Computed values

Within hybrid DFT (HSE06), Ru6CoSi7 (P4/mmm) (remark: without LO-TO splitting) is found to have a top zone-centre optical mode of 501 1/cm.
manganese aluminum (Pm$\bar{3}$m, #221) (biaxially strained by +1.6% in the (001) plane) was studied in SevenNet-l3i5 (machine-learned potential), where its E$_{strain}$ equals 1.144 meV per atom and its average in-plane stress (tensile positive) equals 0.930 GPa.